Formula	Space group	Case	experiment	Method	Remark	CBM effective mass [mₑ]
24R-SiC	-	biaxial ε<sub>∥</sub> = +3%, (0001) plane	unstrained SiC (α, wurtzite, P63mc): electron mass = 0.6 m_e	PBEsol	-	0.40
Ga<sub>3</sub>PAs<sub>2</sub>	No. 156	-	-	PBE	-	0.04
Mo4SSe7	P3m1	+1% biaxial strain in the (0001) plane, other dimensions held	-	PBE+D3(BJ)	doubtful	0.71
beta-SiBr<sub>4</sub>	-	-	-	LDA	-	0.66
GeSi5N8	Pm	+6.75% shear strain between [010] and [001]	-	PBEsol	-	0.46
Mg3Zn4S3Se4	Imm2	-4.5% biaxial strain in the (001) plane, other dimensions held	-	vdW-DF-cx	-	0.17
GaAl4Sb5	I-4	-	-	AM05	-	0.07
high quartz (SiO<sub>2</sub>)	-	biaxial ε<sub>∥</sub> = -2.4%, (0001) plane	SiO2 (amorphous): electron mass = 0.5 m_e (film, tunnelling effective mass, thermally grown thin oxide, Fowler-Nordheim tunnelling)	r2SCAN	-	0.52
beta-NaS	No. 194	ε<sub>biax</sub> = +3% in the (11-20) plane, all other strains zero	-	PBE	-	0.47
Na<sub>3</sub>SbS<sub>3</sub>	No. 161	external pressure of 6 GPa	-	PBEsol	-	0.72
LaFeAl2O6	I-42m	-	-	PBEsol	not the ground state	1.97
GaNbO4	Pmc21	-	-	PBEsol	doubtful	2.40
Ge<sub>2</sub>SSe	No. 25	-	-	GLLB-SC	-	0.13
Ga<sub>2</sub>AlAs<sub>3</sub>	No. 156	biaxial ε<sub>∥</sub> = -0.75%, (0001) plane	-	PBEsol	-	0.05
HfTiZr2O8	I-42m	-	-	PBE	-	2.94
W<sub>4</sub>S<sub>5</sub>Se<sub>3</sub>	No. 8	uniaxial strain ε = +0.5% along [001]	-	PBE+D3(BJ)	doubtful	0.51